Simulation summary

- V_O near the a-HfO₂/a-InGa₃Zn₂O₈ interface, 1.7 Å into the amorphous InGa3Zn2O8 from interface 2, total charge +2, reaction: H in the O vacancy + H on a nearby anion → the vacancy + H2: HSE06 hybrid DFT (remark: one path at one site in one model; not checked against measurements) forward barrier 0.70 eV, reverse barrier 0.45 eV, reaction energy (final less initial state) 0.25 eV